Within DFT-PBEsol, tetragonal Y₂SiMoO₈ (space group #82) is found to have a lowest zone-center optical phonon frequency (negative if imaginary) of 85.73 cm-1, a mean high-frequency relative permittivity of 4.758, a zero-frequency electronic refractive index (directional average) of 2.181 and a refractive index difference ne − no of -0.095.
tetragonal BeBa₃N₂S (space group #123) was studied in MACE-MPA-0 (machine-learned potential), where its lowest zone-center optical phonon frequency (negative if imaginary) equals -102.5 cm-1.
Within DFT-r2SCAN, LiNbO2 (space group P63/mmc) (-2% uniaxial strain along [11-20]) is found to have a lowest zone-center optical phonon frequency (negative if imaginary) of 70.82 cm-1, a mean high-frequency relative permittivity of 8.192 and a zero-frequency electronic refractive index (directional average) of 2.862.
Within PET-OMAD-S (machine-learned potential), orthorhombic ZnCaSi (space group #74) is found to have a lowest zone-center optical phonon frequency (negative if imaginary) of -65.55 cm-1.
tetragonal InAg₂Au (space group #139) was studied in PET-OMAD-S (machine-learned potential), where its lowest zone-center optical phonon frequency (negative if imaginary) equals 77.34 cm-1.
orthorhombic AlNa₂I₃ (space group #71) was studied in DFT-PBEsol, where its lowest zone-center optical phonon frequency (negative if imaginary) equals 25.05 cm-1, its mean high-frequency relative permittivity equals 5.706 and its zero-frequency electronic refractive index (directional average) equals 2.389.
rhombohedral FeScO₃ (space group #167) was studied in DFT-PBEsol (remark: doubtful), where its lowest zone-center optical phonon frequency (negative if imaginary) equals -198.2 cm-1.
Within DFT-r2SCAN, rhombohedral Cd₃Mg₂S₅ (space group #166) (+2% biaxial strain in the (10-10) plane) is found to have a lowest zone-center optical phonon frequency (negative if imaginary) of 46.42 cm-1, a mean high-frequency relative permittivity of 6.444 and a zero-frequency electronic refractive index (directional average) of 2.538.